Calculated properties

6R-TaSe2, Se-site N (site 3 of 4), on 1 of 16 sublattice sites; r²SCAN+D3(BJ); substitution energy 0.80 eV
Pd2Ge (P31m), V substituting for Pd (11-fold site), 1 in 18; MACE-MPA-0 (machine-learned potential); substitution energy 1.09 eV
MgFe2O4 (P2/m), Sn substituting for Fe, 1 in 8; PBEsol; substitution energy 0.58 eV
lanthanum iridium palladium arsenide (LaIrPdAs2) (P4/nmm), As-site Pb (5-fold site), on 1 of 16 sublattice sites; GAM (remark: doubtful: it includes the strain energy of another functional's geometry); substitution energy 1.24 eV
TiV3C2P2 (P3m1), S substituting for P (next to 3 Ti and 3 V), 1 in 8; MACE-MPA-0 (machine-learned potential); substitution energy -0.60 eV
permingeatite (Cu3SbSe4), Sb-site In, on 1 of 4 sublattice sites; HSE06; substitution energy -0.39 eV
ordered Cs2Cd0.5Zn0.5Pb (C2/m), Cd-site Au, on 1 of 4 sublattice sites; PBEsol; substitution energy 0.08 eV
Hf6RhSn2 intermetallic (P-62m), Hf-site Nb (13-fold site), on 1 of 18 sublattice sites; BLYP (remark: doubtful: it includes the strain energy of another functional's geometry); substitution energy 0.47 eV
Rh3Zn (I4/mmm), In substituting for Zn, 1 in 8; PBEsol; substitution energy 0.17 eV
TaPd6Bi intermetallic (P4/mmm), Pd-site Pt (next to 8 Pd and 4 Ta), on 1 of 24 sublattice sites; r²SCAN+SOC (remark: doubtful: it includes the strain energy of another functional's geometry); substitution energy -0.33 eV
In4N3P (P3m1), In-site Sn (site 2 of 4), on 1 of 16 sublattice sites; LDA (remark: doubtful: it includes the strain energy of another functional's geometry); substitution energy 0.75 eV
La2Ru2CGe2 (C2/m), La-site Y, on 1 of 8 sublattice sites; PBEsol; substitution energy -0.04 eV
lanthanum rhodium platinum silicide (La2RhPt3Si4) (C222), La-site Sr, on 1 of 6 sublattice sites; HSE06; substitution energy 1.34 eV
scandium titanium rhodium boride (Sc2TiRh5B2) (P4/mbm), Sc-site La, on 1 of 8 sublattice sites; SOGGA (remark: doubtful: it includes the strain energy of another functional's geometry); substitution energy 1.87 eV
n = 2 Ruddlesden–Popper Sr3Ti2O7, O-site S (site 1 of 3), on 1 of 28 sublattice sites; PBEsol; substitution energy 3.99 eV
zirconium titanium nickel silicide (ZrTi2NiSi4) (Pm), Zr-site vanadium, on 1 of 4 sublattice sites; r²SCAN+rVV10; substitution energy 1.22 eV
ferroelectric LiTaO3 (R3c), O-site P, on 1 of 24 sublattice sites; MACE-MPA-0 (machine-learned potential); substitution energy 8.05 eV
1T-NbS2, Nb-site Pt, on 1 of 9 sublattice sites; LDA (remark: doubtful: it includes the strain energy of another functional's geometry); substitution energy 2.93 eV
Y2Rh3Cu (R-3m), Ni substituting for Cu, 1 in 4; optB88-vdW (remark: doubtful: it includes the strain energy of another functional's geometry); substitution energy -0.25 eV
Ti3RuPd4 (P4/mmm), Au substituting for Pd (next to 8 Pd, 1 Ru and 5 Ti), 1 in 16; r²SCAN+SOC (remark: doubtful: it includes the strain energy of another functional's geometry); substitution energy 0.14 eV
ordered Cd0.25Hg0.75S0.25Te0.75 (Pmm2), Cd-site Ag, on 1 of 4 sublattice sites; LDA (remark: doubtful: it includes the strain energy of another functional's geometry); substitution energy 1.18 eV
InTeS (Cmcm), Te-site Bi, on 1 of 12 sublattice sites; BEEF-vdW (remark: doubtful: it includes the strain energy of another functional's geometry); substitution energy 0.31 eV
epsilon-Fe5Al8, Fe-site Pt (12-fold site), on 1 of 10 sublattice sites; PET-OMat-S (machine-learned potential); substitution energy -0.93 eV
RhInBi (F-43m), Ir substituting for Rh, 1 in 8; MS-PBEl (remark: doubtful: it includes the strain energy of another functional's geometry); substitution energy 0.65 eV